When an isolated neutral Be–Rb atom pair (most stable electronic state found, E = 0 for the dissociated atoms) is calculated with scalar-relativistic LDA (remark: not checked against measurements), the interaction energy at a separation of 1.4 Å is 10.01 eV, the interaction energy at a separation of 1.5 Å is 7.425 eV, the interaction energy at a separation of 1.6 Å is 5.667 eV, the interaction energy at a separation of 1.8 Å is 3.471 eV, the interaction energy at a separation of 2 Å is 2.128 eV and the interaction energy at a separation of 2.2 Å is 1.239 eV.

When the band of the scissor of CH2 bonded to C and Si (one mode per cell) at the reacting site after the step O-H* + Si(nPr)(OMe)3 → O-Si(nPr)(OMe)2* + MeOH on a-SiO2 terminated by OH at an areal density of 4.1 nm⁻² (lateral cell size 1.5 nm²) is calculated with GGA-PBEsol (remark: not checked against measurements; one small patch, and a learned potential made the glass; the product may have lower forms; rough, from few k-points), the in-plane IR intensity per cell (x + y) is 6.7 km/mol.

We ran harmonic transition-state theory on rev-vdW-DF2 on the CH2CC_ad → CH2C_ad + Cad step on the Ru/Si-terminated RuSi(110) slab (CsCl-type lattice) (remark: this method missed its lab check on barriers) and found that its log10(kf/s⁻¹) at 200 °C is -3.0, its log10(kf/s⁻¹) at 300 °C is -0.3, its log10(kf/s⁻¹) at 400 °C is 1.6 and its log10 of the backward rate constant in site⁻¹ s⁻¹ at 300 °C and unit coverages is 1.0.

When Er incorporated on the Si sublattice (Er_Si) in beta-Si3N4 (-1 charge state, 1 × 10²⁰ defects per cm³, at 300 K within the relaxation time approximation, excluding scattering by free carriers) is calculated with PBEsol (partly with r²SCAN force constants) + T-matrix and Boltzmann transport (remark: the same calculation in r2SCAN missed its lab check on dopants that give free carriers; the defect's scattering is probably a little low; this method makes the pure crystal's conductivity far too high), the vibrational frequency below which modes carry 50% of the phonon heat flux is 5.8 THz and the cutoff phonon mean free path for 50% accumulation of κ_lat is 27 nm.

We ran r²SCAN+rVV10 on H2O adsorbed on a full inhibitor layer of butanethiol (bound by BuSH → C4H9S* + ½ H2; 5.7 per nm²) on bare Ru(0001) surface (lateral cell area: 1.57 nm²) and found that its shortest hydrogen–sulfur distance, from the molecule to the surface is 2.30 Å and its net molecular charge in the adsorbed state (Bader partitioning) is -0.07 e.

When CH3CH2C(O)CHCHC* → CH3CHC(O)CHCHC* + H* on Rh(211) is calculated with harmonic transition-state theory on rev-vdW-DF2 (remark: this method missed its lab check on barriers), the log10(kf/s⁻¹) at 200 °C is 10.1, the log10(kf/s⁻¹) at 300 °C is 10.7, the log10(kf/s⁻¹) at 400 °C is 11.1 and the log10 of the backward rate constant in site⁻¹ s⁻¹ at 300 °C and unit coverages is 7.2.

We ran r²SCAN with a full core hole on an O atom (neighbours Ga at 2.00 Å (which has 5 O), Zn at 2.03 Å (5 O), Zn at 2.08 Å (4 O), In at 2.10 Å (4 O); 2.91 Å from the defect) at an O vacancy (charge +2; the missing O was bonded to 1 In, 1 Ga and 1 Zn; nearest metals In at 2.6 Å, Zn at 2.9 Å and Zn at 3.4 Å) in reduced-density amorphous InGaZnO4 (ρ = 5.24 g cm⁻³) (broadened by 1 eV, energy scale aligned to the experimental peak of ZnO) (remark: such values missed their lab check; a learned potential made the glass; includes a lasting rearrangement of the glass) and found that its photon energy at which the O K-edge absorption cross section first reaches 0.25 Mb is 530.94 eV, its centroid energy of the O K-edge absorption spectrum between 528 and 548 eV is 538.38 eV, its O K-edge XANES peak energy (peak 1 of 2) is 531.3 eV and its position of the 2nd of 2 oxygen K-edge absorption peaks is 534.8 eV.

We ran HSE06 on r²SCAN geometries on an O atom (bonded to 4 Zn; 3.22 Å from the defect) at interstitial H (charge -1; as H on metal; nearest metals Zn at 1.6 Å, Zn at 1.8 Å, In at 2.9 Å, Zn at 3.0 Å and In at 3.3 Å) in amorphous multicomponent oxide with In, Ga and Zn cations in a mole ratio of 1:1:4 (remark: such values missed their lab check; a learned potential made the glass; usually not the lowest form at this charge) and found that its C_Q (e²qQ/h) of ¹⁷O is 1.30 MHz.

When the transition state of the gas-phase silylation Ni(CH2CHCH2)Cp + SiH4 → Ni(SiH3)Cp + CH3CHCH2 (singlet PES) is calculated with ωB97X-D3(BJ), the bond-breaking Ni···C distance is 1.98 Å, the order of the breaking nickel-carbon bond from Mayer analysis is 0.81, the bond-breaking H···Si distance is 2.15 Å, the order of the breaking hydrogen-silicon bond from Mayer analysis is 0.16, the d(Ni–Si) of the forming bond is 2.20 Å and the forming-bond Ni-Si Mayer BO is 0.77.

When the etch step *MoCl + *Cl → MoCl2(g) (the Mo is an adatom, and takes Cl from the terrace) on Mo(110) bearing 3.6 terrace Cl per nm² (lateral cell area of 1.12 nm²) is calculated with rev-vdW-DF2//r²SCAN+rVV10 (remark: not checked against measurements), the ΔE_rxn (to adsorbed products) is 0.13 eV and the energy of reaction forming the adsorbed product, lowest-energy structure found is -0.23 eV.

When an In atom (bonded to 6 O at 2.10 to 2.35 Å) in amorphous multicomponent oxide with In, Ga and Zn cations in a mole ratio of 2:1:1 (sample 5, generated by quenching, no defect introduced) is calculated with r²SCAN (remark: such values missed their lab check, which had only other elements; a learned potential made the glass; the sign means little, as η is near 1), the ¹¹⁵In nuclear quadrupole coupling constant (C_Q) is 209 MHz and the quadrupole asymmetry parameter η is 0.91.

We ran r²SCAN on an O vacancy in amorphous In2O3 (180-atom sample no. 1, Fermi level at the conduction band minimum, against ½O2) (remark: a learned potential made the glass; not checked against measurements) and found that its defect formation energy at the lowest-energy site, q = +2 is 0.98 eV and its defect formation energy at the lowest-energy site, q = 0 is 2.42 eV.

We ran LDA on PBEsol geometries on randomly distributed H_N substitutional defects in HfN (No. 225) (12% of N sites, equivalent to 5.8 per 100 total lattice sites) and found that its electronic density of states at the Fermi energy, N(EF) is 0.30 states/(eV atom).

When CH3C(CH2)(CH3)NH2(a) → CH3C(CH2)CH3(a) + NH2(a), TiN(100), N/Ti termination is calculated with harmonic transition-state theory on r²SCAN+rVV10//rev-vdW-DF2 (remark: the same calculation in rev-vdW-DF2 missed its lab check on barriers), the log10(kf/s⁻¹) at 200 °C is 4.8, the log10(kf/s⁻¹) at 300 °C is 6.5, the log10(kf/s⁻¹) at 400 °C is 7.7 and the log10 of the backward rate constant in site⁻¹ s⁻¹ at 300 °C and unit coverages is 4.5.

We ran r²SCAN + Boltzmann transport with a constant mean free path on BaPd2As2 (No. 123) (r²SCAN geometry) (remark: not checked against measurements) and found that its transverse orbital magnetoresistance Δρ/ρ at Bλ = 100 T nm (averaged over three axes) is 0.72 %, its transverse orbital magnetoresistance Δρ/ρ at Bλ = 1000 T nm (averaged over three axes) is 17 %, its orbital Δρ∥/ρ0 averaged over three axes at Bℓ = 100 T·nm is 0.16 % and its orbital Δρ∥/ρ0 averaged over three axes at Bℓ = 1000 T·nm is 3.1 %.

We ran r²SCAN ΔSCF on r²SCAN+rVV10 geometries on a C atom (bonded to O and W; one of 5 alike) of intact adsorbed W(CO)6 on bare MgO(100) surface (adsorbed at a surface density of 0.71 × 10¹⁴ per cm²) (remark: its lab check passed, but had no case like this) and found that its C 1s core-electron binding energy (CEBE) from the adsorbate-free substrate's vacuum level on a scale anchored to one measured line is 291.04 eV.

When Li incorporated on the Hf sublattice (Li_Hf) in baddeleyite-type HfO2 (spin state with total moment 1 μB for defect charge 0 and 0 μB for defect charge -1) is calculated with HSE (remark: such energies were too low in their lab check), the vertical emission energy for radiative capture of an electron by the defect in charge state 0 is 2.61 eV.

When an isolated neutral Cd–Pt atom pair (most stable electronic state found, E = 0 for the dissociated atoms) is calculated with scalar-relativistic MP2 (remark: not checked against measurements; lacks spin-orbit coupling, which matters here), the interaction energy at a separation of 1.1 Å is 190.6 eV, the interaction energy at a separation of 1.2 Å is 122.8 eV, the interaction energy at a separation of 1.3 Å is 79.36 eV, the interaction energy at a separation of 1.4 Å is 50.99 eV, the interaction energy at a separation of 1.5 Å is 32.10 eV and the interaction energy at a separation of 1.6 Å is 19.74 eV.

We ran r²SCAN on the vacancy–H complex (Va_Ga–H_i) in 3C-GaP (charge 0, C3v symmetry, local vibrational mode: the 2nd highest of 2, a bend or wag of H across its bond to P, 2-fold degenerate) (remark: a nearby empty level may soften the modes too much; less sure, as it changed much in a smaller cell) and found that its harmonic wavenumber ν̃ is 625 cm-1 and its wavenumber ν̃ in the harmonic approximation for ²H on the defect's H site is 466 cm-1.

We ran rev-vdW-DF2 on the surface dissociation step Al(CH3)3F* + * → Al(CH3)3* + F* on Al/Ir-terminated IrAl(110) (remark: this method missed its lab check) and found that its intrinsic activation energy of the surface step, from the adsorbed reactant is 1.76 eV.

When the reaction MoCl5 → MoCl4* + Cl* at a full inhibitor layer of butylphosphonic acid (bound by BuPO3H2 + OH* → PC4H10O3* + H2O; 5.4 per nm²), less one molecule per cell, on amorphous Al2O3 with 7.2 OH per nm² (1.11 nm² cell) is calculated with r²SCAN+rVV10 (remark: an unconfirmed saddle; one patch of a glass that a learned potential made; the reference layer relaxed to a lower form; the slab has a lower form), the reacting Mo–O bond distance at the saddle point is 2.03 Å, the reacting Cl–Al bond distance at the saddle point is 2.21 Å, the reacting Mo–Cl bond distance at the saddle point is 3.08 Å and the reacting O–Al bond distance at the saddle point is 2.54 Å.

We ran BEEF-vdW on rescaled rev-vdW-DF2 geometries on Cu_Ni in NiAl(110) (Al/Ni-terminated, site depth 2.1 Å) (remark: the same calculation in rev-vdW-DF2 missed its lab check on pure metals) and found that its ΔE for host + Cu(s) → host with Cu replacing one Ni + Ni(s, ferromagnetic) is 0.79 eV and its segregation energy E_seg with respect to the same type of site at a depth of 4.2 Å (negative if this site is favoured) is -0.08 eV.

We ran r²SCAN+rVV10 on a cluster of 2 Bi atoms on the 2×1-reconstructed Si(100) surface with one H adsorbed on each dimer atom (most stable structure located, not reacted with the substrate) (remark: this method missed its lab check; rests on an intact structure that is metastable against reacting with the surface) and found that its −E_form per atom of the adsorbed cluster, relative to isolated adatoms (positive = stable) is 1.01 eV and its dissociation energy for loss of one atom as an isolated adatom is 2.03 eV.

We ran transition-state theory on r²SCAN-D4//PBE0-D3(BJ) on the gas-phase reaction Zr(NEtMe)4 + NH3 → Zr(NH2)(NEtMe)3 + HNEtMe (remark: not checked against measurements; the barrier from the reactants' complex may be much higher) and found that its log10(k_obs/s⁻¹) under pseudo-first-order conditions, 100 Pa co-reactant, 200 °C is 0.3, its log10(k_obs/s⁻¹) under pseudo-first-order conditions, 100 Pa co-reactant, 300 °C is 0.5 and its log10(k_obs/s⁻¹) under pseudo-first-order conditions, 100 Pa co-reactant, 400 °C is 0.8.